| crystal | symmetry | theory | remark | result |
|---|---|---|---|---|
| ScMgCuZn | F-43m | r2SCAN | metallic, and in good metals electrons carry most of the heat | Wiedemann–Franz estimate of κe at room temperature 50 W m-1 K-1; Pugh ratio (K/G) 1.75; longitudinal wave speed cL 5.37 km/s; transverse sound velocity 3.06 km/s; average elastic wave velocity vm 3.40 km/s; T_Debye 396 K; κph,min 0.98 W m-1 K-1 |
| Zr6Os7Ga16 | Fm-3m | r2SCAN | - | Ga 4p orbital occupancy per atom 2.2; mean energy of the filled gallium 4p states measured from the Fermi level -3.97 eV |
| TaVGaC | P-3m1 | r2SCAN | - | incompressibility 195 GPa |
| Na3Ce2PrS6 | C2/m | r2SCAN | - | m*_DOS (electrons) 1.5 m0; Nc at room temperature 4.8e+19 per cm³; energy separation to the next conduction band of the same spin 0.05 eV; energy of the opposite-spin conduction band minimum above the CBM 0.12 eV; effective hole mass 49 m0; mh* (DOS) 14 m0 |